{"formula": "Pb substituting for Al at the Σ9 (221)[1-10] symmetric tilt grain boundary in fcc Al", "case": "one Pb atom per 0.48 nm² of boundary, pulled along its normal at 0 K with the lateral lattice held, 80-site bicrystal 5.6 Å across at its narrowest with boundaries 14 Å apart", "xc": "DFT (PBEsol)", "remark": "not checked against measurements", "last normal stress before it first gives way [GPa]": 6.1}
{"formula": "Σ11 (113)[1-10] symmetric tilt grain boundary in fluorite NiSi2", "case": "uniaxial tensile strain along the GB normal, no Poisson contraction, 0 K, 42-site bicrystal, narrowest width 3.8 Å, GB separation 12 Å, cutoff energy 450 eV", "xc": "DFT (PBEsol)", "remark": "not checked against measurements", "last normal stress before it first gives way [GPa]": 19.2}